Q: What does LDA give for AmBi [R-3m]?
A: The energy of formation is -0.6 eV per atom.

Task: estimate the optB86b-vdW result for Mg4LaGa3 intermetallic [P4/mmm].
Answer: energy of formation -0.4 eV per atom

Task: estimate the RPA@PBEsol result for ScMnGe (scandium manganese germanide) [P4/nmm] (remark: doubtful: it includes the strain energy of another functional's geometry).
Answer: energy of formation -0.6 eV per atom

Q: What does PET-OMat-S (machine-learned potential) give for WGe2 [I4/mmm]?
A: The energy of formation is 0.1 eV per atom.

Q: What does SevenNet-l3i5 (machine-learned potential) give for CdRhTe (cadmium rhodium telluride) [F-43m]?
A: The energy of formation is -0.3 eV per atom.

Q: What does r²SCAN give for BC2Fe3Sc6Zn3 [C2/m]?
A: The energy of formation is -0.3 eV per atom.

Task: estimate the PBEsol result for AlAsIn5P7 [R3m].
Answer: energy of formation -0.2 eV per atom

Task: estimate the SevenNet-0 (machine-learned potential) result for Y2FeCoGe4 [C2] (C2 order).
Answer: energy of formation -0.6 eV per atom

Task: estimate the PET-OMat-S (machine-learned potential) result for AlB2-type VB2 [P6/mmm].
Answer: energy of formation -0.7 eV per atom
Experimentally, it has a formation enthalpy of -203.9 kJ/mol (hexagonal).

Task: estimate the PET-OMat-S (machine-learned potential) result for Pd9InPb2 intermetallic [P-3m1].
Answer: energy of formation -0.3 eV per atom

Task: estimate the PET-OMat-S (machine-learned potential) result for Hf2MnNi3 [R-3m].
Answer: energy of formation -0.4 eV per atom

Q: What does r²SCAN give for C3Ge10Si [Imm2]?
A: The energy of formation is 0.6 eV per atom.

Task: estimate the rVV10 result for Re2S3Te5Ti2 [P3m1].
Answer: energy of formation -0.4 eV per atom

Q: What does rSCAN give for TiRh4Al5 [P4/mmm] (remark: doubtful: it includes the strain energy of another functional's geometry)?
A: The energy of formation is -1.0 eV per atom.

Q: What does AM05 give for CrRh6Ag intermetallic [P4/mmm] (remark: doubtful: it includes the strain energy of another functional's geometry)?
A: The energy of formation is 0.0 eV per atom.

Q: What does HSE06 give for Sr2CaNBi [P4/mmm] (remark: doubtful: it includes the strain energy of another functional's geometry)?
A: The energy of formation is -1.0 eV per atom.

Q: What does r²SCAN give for Ge5MgSe4Te2 [Pmm2]?
A: The energy of formation is -0.1 eV per atom.

Task: estimate the PET-MAD-S 1.6 (machine-learned potential) result for CaLaGaSn intermetallic [Amm2].
Answer: energy of formation -0.8 eV per atom

Q: What does PBEsol give for MgAg2MoSe4 [I-4] (remark: not the ground state)?
A: The energy of formation is -0.3 eV per atom.

Q: What does LDA give for FeCoSe3 (iron cobalt selenide) [Cmc21] (remark: doubtful: it includes the strain energy of another functional's geometry)?
A: The energy of formation is -0.4 eV per atom.

Task: estimate the RPA@r2SCAN result for KLaCl4 (potassium lanthanum chloride) [P4/mmm].
Answer: energy of formation -2.5 eV per atom

Task: estimate the PBEsol result for BeHgZn3S5 (beryllium mercury zinc sulfide) [Imm2].
Answer: energy of formation -0.7 eV per atom

Task: estimate the PBEsol result for SrPtGa6 [P4/mmm].
Answer: energy of formation -0.5 eV per atom

Task: estimate the PBEsol result for Pd5CdSb (palladium cadmium antimonide) [P4/mmm].
Answer: energy of formation -0.4 eV per atom

Task: estimate the r²SCAN result for Hg3Se2Te [P31m] (remark: doubtful).
Answer: energy of formation -0.2 eV per atom

Task: estimate the rev-vdW-DF2 result for Pt4S7Se3Ta [P3m1].
Answer: energy of formation -0.5 eV per atom

Task: estimate the RPA@r2SCAN result for MnO4 (manganese oxide) [P2/m] (FM ordering) (remark: doubtful: it includes the strain energy of another functional's geometry).
Answer: energy of formation -0.7 eV per atom

Q: What does vdW-DF-C09 give for F6HgP6Zn2 [C2/m]?
A: The energy of formation is -1.3 eV per atom.

Task: estimate the HSE06 result for BePSbSn [Cc].
Answer: energy of formation -0.1 eV per atom

Q: What does PET-OMat-S (machine-learned potential) give for Ba6AlPbSb (barium aluminum lead antimonide) [P-6]?
A: The energy of formation is -0.5 eV per atom.

Q: What does MACE-MPA-0 (machine-learned potential) give for Cu2GeTe3 [Cm] (Cm site ordering)?
A: The energy of formation is -0.1 eV per atom.
In experiments on Cu2GeTe3 (phase not stated), the formation enthalpy is -92 kJ/mol (298 K, EMF).

Task: estimate the HSE06 result for CdHg3MgSe5 (cadmium mercury magnesium selenide) [C2221].
Answer: energy of formation -0.6 eV per atom